Simulation summary

At the DFT (r2SCAN) level, hexagonal Ga3RhHf2 in P63/mmc shows a stiffness matrix element C11 of 222 GPa, a stiffness matrix element C12 of 144 GPa, a stiffness matrix element C13 of 78.9 GPa, a stiffness matrix element C33 of 252 GPa and a stiffness matrix element C44 of 80.4 GPa. According to DFT (r2SCAN), triclinic lithium aluminum molybdate in P-1 has a stiffness matrix element C45 of -4.3 GPa, a stiffness matrix element C46 of -6.9 GPa and a stiffness matrix element C56 of 3.6 GPa. According to DFT (r2SCAN), Sr8PtIn2 in C2/m has a stiffness matrix element C44 of 14.2 GPa, a stiffness matrix element C55 of 8.0 GPa, a stiffness matrix element C66 of 15.8 GPa, a stiffness matrix element C15 of -3.8 GPa, a stiffness matrix element C25 of 2.1 GPa and a stiffness matrix element C35 of -3.1 GPa. According to r2SCAN+U, monoclinic Ni2CoP2O8 in P21 has a stiffness matrix element C11 of 176 GPa, a stiffness matrix element C12 of 65.9 GPa, a stiffness matrix element C13 of 80.2 GPa, a stiffness matrix element C22 of 226 GPa, a stiffness matrix element C23 of 78.9 GPa and a stiffness matrix element C33 of 172 GPa. According to r2SCAN+rVV10, NpBr3 in Cmcm has a stiffness matrix element C44 of 8.5 GPa, a stiffness matrix element C55 of 25.9 GPa and a stiffness matrix element C66 of 12.9 GPa. At the DFT (r2SCAN) level, CaMoN3 in C2/m shows a stiffness matrix element C46 of 22.3 GPa. According to DFT (r2SCAN), hexagonal hafnium metal in P63/mmc has a stiffness matrix element C11 of 184 GPa, a stiffness matrix element C12 of 79.4 GPa, a stiffness matrix element C13 of 56.1 GPa, a stiffness matrix element C33 of 200 GPa and a stiffness matrix element C44 of 49.6 GPa. According to DFT (r2SCAN), monoclinic Zr2AgTeO8 in C2/m has a stiffness matrix element C44 of 59.9 GPa, a stiffness matrix element C55 of 36.9 GPa, a stiffness matrix element C66 of 42.5 GPa, a stiffness matrix element C15 of 11.6 GPa, a stiffness matrix element C25 of 13.9 GPa and a stiffness matrix element C35 of -10.3 GPa. At the r2SCAN+rVV10 level, tetragonal IrSr2N in P4/mmm shows a stiffness matrix element C11 of 103 GPa, a stiffness matrix element C12 of 23.3 GPa, a stiffness matrix element C13 of 20.5 GPa, a stiffness matrix element C33 of 369 GPa, a stiffness matrix element C44 of 10.9 GPa and a stiffness matrix element C66 of 26.6 GPa. According to DFT (r2SCAN), orthorhombic ZnRb2H4 in Pnma has a stiffness matrix element C44 of 12.1 GPa, a stiffness matrix element C55 of 12.2 GPa and a stiffness matrix element C66 of 12.0 GPa. At the DFT (r2SCAN) level, tetragonal Ag5Sc4Y in P4/mmm shows a stiffness matrix element C11 of 115 GPa, a stiffness matrix element C12 of 70.1 GPa, a stiffness matrix element C13 of 69.0 GPa, a stiffness matrix element C33 of 120 GPa, a stiffness matrix element C44 of 42.1 GPa and a stiffness matrix element C66 of 44.2 GPa. According to DFT (r2SCAN), HfOs2 in P63/mmc has a stiffness matrix element C11 of 451 GPa, a stiffness matrix element C12 of 219 GPa, a stiffness matrix element C13 of 215 GPa, a stiffness matrix element C33 of 411 GPa and a stiffness matrix element C44 of 78.8 GPa. According to DFT (r2SCAN), monoclinic Ga3Co2Y2 in C2/m has a stiffness matrix element C44 of 81.8 GPa, a stiffness matrix element C55 of 55.9 GPa, a stiffness matrix element C66 of 34.9 GPa, a stiffness matrix element C15 of -3.5 GPa, a stiffness matrix element C25 of 3.4 GPa and a stiffness matrix element C35 of 25.1 GPa. According to DFT (r2SCAN), orthorhombic CuHfY in Cmcm has a stiffness matrix element C44 of 48.1 GPa, a stiffness matrix element C55 of 46.2 GPa and a stiffness matrix element C66 of 35.3 GPa. At the r2SCAN+U+rVV10 level, triclinic CoC8O4F4·4H2O in P-1 shows a stiffness matrix element C44 of 19.0 GPa, a stiffness matrix element C55 of 32.6 GPa, a stiffness matrix element C66 of 16.4 GPa, a stiffness matrix element C14 of -6.3 GPa, a stiffness matrix element C15 of -19.8 GPa and a stiffness matrix element C16 of 8.2 GPa. At the r2SCAN+rVV10 level, SrPdSb2 in Cmcm shows a stiffness matrix element C44 of 18.4 GPa, a stiffness matrix element C55 of 15.8 GPa and a stiffness matrix element C66 of 28.4 GPa. According to r2SCAN+rVV10, triclinic C26H30Co2N16O6 in P-1 has a stiffness matrix element C44 of 7.8 GPa, a stiffness matrix element C55 of 5.5 GPa, a stiffness matrix element C66 of 9.2 GPa, a stiffness matrix element C14 of -0.7 GPa, a stiffness matrix element C15 of -1.1 GPa and a stiffness matrix element C16 of -0.4 GPa. According to DFT (r2SCAN), Zr2PdAl3 in R-3m has a stiffness matrix element C11 of 239 GPa, a stiffness matrix element C12 of 70.1 GPa, a stiffness matrix element C13 of 78.3 GPa, a stiffness matrix element C33 of 263 GPa, a stiffness matrix element C44 of 79.1 GPa and a stiffness matrix element C14 of -3.6 GPa. At the DFT (r2SCAN) level, tetragonal Fe3MnTa4 in P4/mmm shows a stiffness matrix element C11 of 382 GPa, a stiffness matrix element C12 of 145 GPa, a stiffness matrix element C13 of 141 GPa, a stiffness matrix element C33 of 386 GPa, a stiffness matrix element C44 of 82.1 GPa and a stiffness matrix element C66 of 81.7 GPa. At the DFT (r2SCAN) level, monoclinic PtY6P2S3 in C2/m shows a stiffness matrix element C44 of 77.7 GPa, a stiffness matrix element C55 of 40.6 GPa, a stiffness matrix element C66 of 41.9 GPa, a stiffness matrix element C15 of 12.2 GPa, a stiffness matrix element C25 of -7.6 GPa and a stiffness matrix element C35 of -6.5 GPa. According to r2SCAN+rVV10, Rb2NaIrBr6 in P-3m1 has a stiffness matrix element C11 of 33.8 GPa, a stiffness matrix element C12 of 10.2 GPa, a stiffness matrix element C13 of 3.0 GPa, a stiffness matrix element C33 of 18.1 GPa, a stiffness matrix element C44 of 1.6 GPa and a stiffness matrix element C14 of 1.5 GPa. According to DFT (r2SCAN), tetragonal AlPd12Sc3 in P4/mmm has a stiffness matrix element C11 of 203 GPa, a stiffness matrix element C12 of 141 GPa, a stiffness matrix element C13 of 147 GPa, a stiffness matrix element C33 of 204 GPa, a stiffness matrix element C44 of 89.9 GPa and a stiffness matrix element C66 of 85.4 GPa. At the DFT (r2SCAN) level, Nb6PdGa in Pm-3 shows a stiffness matrix element C11 of 320 GPa, a stiffness matrix element C12 of 116 GPa and a stiffness matrix element C44 of 57.0 GPa. According to DFT (r2SCAN), Zr13Fe2 in P-1 has a stiffness matrix element C45 of 1.8 GPa, a stiffness matrix element C46 of -1.3 GPa and a stiffness matrix element C56 of 1.2 GPa.